Calculated properties

rutile HfO$_2$ in P4$_2$/mnm | r2SCAN shifted to the HSE06 gap | direct-transition absorption onset at α = 1 × 10⁴ cm⁻¹ 6.25 eV | calculated energy difference ΔE (absorption onset minus band gap) 0.61 eV | direct-transition absorption onset at α = 10 × 10⁴ cm⁻¹ 6.70 eV | direct absorption coefficient at 589 nm 0.00 per μm | limiting efficiency of a 0.5-micrometre-thick solar cell based on the direct absorption spectrum 0.0 %
HfPt$_{12}$Sn$_3$ in P4/mmm | r²SCAN | Hf 5d orbital occupancy per atom 2.9 | occupied Hf 5d band centre relative to E$_F$ -4.06 eV | Pt 5d orbital occupancy per atom 9.0 | occupied Pt 5d band centre relative to E$_F$ -3.58 eV | Sn 5s orbital occupancy per atom 1.4 | occupied Sn 5s band centre relative to E$_F$ -8.35 eV
Pd$_7$InGe$_2$ in I4/mmm | r²SCAN | N_4d(E$_F$) of Pd in states/(eV·Pd atom) 0.18 | N_5s(E$_F$) of In in states/(eV·In atom) 0.064 | N_5p(E$_F$) of In in states/(eV·In atom) 0.33 | N_4s(E$_F$) of Ge in states/(eV·Ge atom) 0.060 | N_4p(E$_F$) of Ge in states/(eV·Ge atom) 0.37
Ca$_5$Rh$_2$Sn in I4/mcm | r²SCAN | N_3d(E$_F$) of Ca in states/(eV·Ca atom) 0.19 | N_4d(E$_F$) of Rh in states/(eV·Rh atom) 0.41 | N_5s(E$_F$) of Sn in states/(eV·Sn atom) 0.015 | N_5p(E$_F$) of Sn in states/(eV·Sn atom) 0.15